Computed values

compound; space group; system; functional; vacuum work function [eV]
(110) Co2 Mo1 Ta1 surface; Pmmm; 4.3 Å film; PBEsol; 4.88